{"compound": "CaO6PbSrTi", "space_group": "I-4", "system": "under biaxial strain of -0.75% in the (001) plane", "method": "GGA-PBEsol", "remark": "doubtful", "orientationally averaged effective hole mass (harmonic average) [mₑ]": 5.235}
{"compound": "HfZr3S8", "system": "sheet", "method": "GGA-PBE", "orientationally averaged effective hole mass (harmonic average) [mₑ]": 0.263}
{"compound": "W2Se3S", "system": "sheet", "method": "GGA-PBE", "orientationally averaged effective hole mass (harmonic average) [mₑ]": 0.443}
{"compound": "ordered SrTi0.5Hf0.5O3", "space_group": "P4/mmm", "method": "GGA-PBE", "remark": "doubtful", "orientationally averaged effective hole mass (harmonic average) [mₑ]": 1.312}
{"compound": "BLiO2", "space_group": "P2_1/c", "system": "under biaxial strain of -0.5% in the (001) plane", "method": "r2SCAN meta-GGA", "remark": "doubtful", "orientationally averaged effective hole mass (harmonic average) [mₑ]": 2.139}
{"compound": "GaO3Sc", "space_group": "Cm", "system": "under biaxial strain of -2.4% in the (010) plane", "method": "r2SCAN meta-GGA", "remark": "doubtful", "orientationally averaged effective hole mass (harmonic average) [mₑ]": 1.968, "ΔE vs. the undeformed cell [meV atom⁻¹]": 14.25}
{"compound": "cubic F2Sr", "system": "under biaxial strain of +0.5% in the (001) plane", "method": "PBE+D3(BJ)", "remark": "doubtful", "orientationally averaged effective hole mass (harmonic average) [mₑ]": 2.260}
{"compound": "O3Pb2Sn", "space_group": "P2_1/m", "system": "-2.4% strain applied along the [100] axis", "method": "rev-vdW-DF2", "orientationally averaged effective hole mass (harmonic average) [mₑ]": 1.335, "ΔE vs. the undeformed cell [meV atom⁻¹]": 1.083, "uniaxial tensile stress (negative in compression) [GPa]": -0.513}
{"compound": "AsB4N3", "space_group": "P-6m2", "method": "PBE+D3(BJ)", "orientationally averaged effective hole mass (harmonic average) [mₑ]": 0.084}
{"compound": "CdMg2O6Zn3", "space_group": "Cm", "system": "-2.25% strain applied along the [001] axis", "method": "r²SCAN+D3(BJ)", "remark": "doubtful", "orientationally averaged effective hole mass (harmonic average) [mₑ]": 0.915}
{"compound": "Sr7CaTi8O24", "space_group": "Pm-3m", "system": "-1% biaxial strain in the (111) plane", "method": "GGA-PBE", "orientationally averaged effective hole mass (harmonic average) [mₑ]": 1.194, "ΔE vs. the undeformed cell [meV atom⁻¹]": 2.917, "⟨σ∥⟩ (tension positive) [GPa]": -3.608}
{"compound": "PbZn4SeTe4", "space_group": "R3m", "method": "r²SCAN+rVV10", "orientationally averaged effective hole mass (harmonic average) [mₑ]": 0.340}
{"compound": "ordered YAl0.5In0.5N2", "space_group": "R3m", "method": "GGA-PBE", "orientationally averaged effective hole mass (harmonic average) [mₑ]": 0.622}
{"compound": "rock-salt CsI", "system": "under biaxial strain of +3% in the (001) plane", "method": "PBE+D3(BJ)", "orientationally averaged effective hole mass (harmonic average) [mₑ]": 1.328, "ΔE vs. the undeformed cell [meV atom⁻¹]": 7.388, "⟨σ∥⟩ (tension positive) [GPa]": 0.641}
{"compound": "HfSnCl8", "space_group": "P2", "method": "PBE+D3(BJ)", "remark": "doubtful", "orientationally averaged effective hole mass (harmonic average) [mₑ]": 2.521}
{"compound": "AuO8PTe2", "space_group": "P2", "method": "GGA-PBEsol", "remark": "doubtful", "orientationally averaged effective hole mass (harmonic average) [mₑ]": 1.238}